A nearest-neighbor Ge_Zr–F_O pair in monoclinic ZrO2 (q = 0, S = 1/2, 3-fold coordinated O site with a mean Zr–O distance of 2.09 Å, approximate C1 symmetry) was studied in HSE06 (remark: this charge is never the stable one), where its total net spin on fluorine atoms equals 0.04 electrons, its total net spin on germanium atoms equals 0.48 electrons, its total net spin on oxygen atoms equals 0.43 electrons and its total net spin on zirconium atoms equals 0.04 electrons.

Within DD-PBE0 on HSE06 geometries, a nearest-neighbor Ge_La–F_O pair in A-La2O3 (defect charge +1, S = 1/2, O position (6 × La, d_avg = 2.73 Å), ~Cs point symmetry) (remark: this charge is never the stable one) is found to have a total net spin on fluorine atoms of 0.02 electrons, a total net spin on germanium atoms of 0.42 electrons, a total net spin on lanthanum atoms of 0.06 electrons and a total net spin on oxygen atoms of 0.50 electrons.

A nearest-neighbor Vac_Mg–F_O pair in MgO (charge: 0 e, electron spin: 1/2, point group: ~C4v) was studied in PBEsol on HSE06 geometries (remark: HSE06, which gave the structure, may spread the hole too far), where its total net spin on fluorine atoms equals 0.00 electrons, its total net spin on magnesium atoms equals -0.01 electrons and its total net spin on oxygen atoms equals 1.01 electrons.

A nearest-neighbor W_Hf–F_O pair in ZrHfO4 (Pc, #7) (polar orthorhombic phase, Hf and Zr in alternate (001) planes, charge +1, spin 1, on the O site with 2 Hf and 1 Zr at a mean 2.11 Å, about C1 symmetry) was studied in HSE06, where its total net spin on fluorine atoms equals 0.06 electrons, its total net spin on hafnium atoms equals 0.02 electrons, its total net spin on oxygen atoms equals 0.36 electrons, its total net spin on tungsten atoms equals 1.53 electrons and its total net spin on zirconium atoms equals 0.04 electrons.

A nearest-neighbor Mn_Ga–F_N pair in GaN (charge q = +2, electron spin 2, symmetry ≈ Cs) was studied in DD-PBE0 on HSE06 geometries, where its total net spin on fluorine atoms equals 0.06 electrons, its total net spin on gallium atoms equals 0.09 electrons, its total net spin on manganese atoms equals 3.82 electrons and its total net spin on nitrogen atoms equals 0.03 electrons.

Within HSE06, a nearest-neighbor Y_Hf–F_O pair in HfSiO4 (I41/amd, #141) (net charge -1, electron spin 1/2, roughly Cs local symmetry) (remark: this charge is never the stable one) is found to have a total net spin on fluorine atoms of 0.00 electrons, a total net spin on hafnium atoms of 0.06 electrons, a total net spin on oxygen atoms of 0.41 electrons, a total net spin on silicon atoms of 0.53 electrons and a total net spin on yttrium atoms of 0.00 electrons.

Within r2SCAN on HSE06 geometries, a nearest-neighbor F_i–Nb_Hf pair in monoclinic HfO2 (+1 charge state, S = 1/2, symmetry close to C1) is found to have a total net spin on fluorine atoms of 0.10 electrons, a total net spin on hafnium atoms of -0.02 electrons, a total net spin on niobium atoms of 0.00 electrons and a total net spin on oxygen atoms of 0.93 electrons.